Simulation summary

Al<sub>4</sub>Ni<sub>3</sub>NaO<sub>12</sub> (space group C2/m, #12)
functional: r2SCAN
calculated minimum direct band gap: 0.85 eV